First-principles data

thallium hafnium tantalum oxide (TlHf9TaO21) (space group P-1, triclinic) | r2SCAN | bulk modulus: 149 GPa
IrOsSiP7 (space group P1, triclinic) | r2SCAN | bulk modulus: 167 GPa